Simulation summary

Q: What does r²SCAN+rVV10 give for ZnMe2 adsorbed on Ru(0001), with a full layer of H in fcc hollows (coverage 0.99 per nm², intact)?
A: The E_def(surface) is 0.00 eV, the molecular deformation energy on adsorption is 0.01 eV, the interaction energy of the strained adsorbate and surface in the distortion/interaction analysis is -0.46 eV and the change in nonlocal dispersion energy on adsorption is -0.31 eV.

Task: estimate the rev-vdW-DF2 result for NH2 adsorbed on the (110) facet of Mo3Si with Si as the terminating layer.
Answer: net charge of the adsorbed species by Bader analysis -0.69 e, ΔΦ upon adsorption (1 adsorbate per 1.35 nm²) -0.32 eV and wavenumber of the stiffest harmonic adsorbate mode 3437 cm^-1

Task: estimate the LAK on r²SCAN geometries result for an In atom (neighbours O at 2.01, 2.11, 2.15, 2.20 and 2.28 Å; nearest metal In at 3.30 Å; 4.87 Å from the defect) at an O vacancy (charge +1; the missing O was bonded to 2 In, 1 Ga and 1 Zn; nearest metals In at 2.1 Å, Zn at 2.3 Å, In at 2.6 Å, In at 3.2 Å and Ga at 3.2 Å) in a-InGaZnO (In:Ga:Zn = 5:1:3) (remark: not checked against measurements; a learned potential made the glass; it may ionize in a larger cell; the isotropic part lacks core polarization; this form is never the stable one in HSE06).
Answer: a_iso(¹¹⁵In) 83.0 MHz, ¹¹⁵In hyperfine interaction along the principal axis of weakest coupling 81.0 MHz, principal ¹¹⁵In hyperfine coupling constant of intermediate magnitude 81.0 MHz and largest-magnitude principal value of the ¹¹⁵In hyperfine tensor 88.0 MHz

Q: What does LAK give for a stack of monoclinic HfO2(010) between Mo(110) electrodes (remark: one small model of the interface)?
A: The interfacial electron transfer into the electrode per unit area (Bader charge analysis) is -1.82 per nm².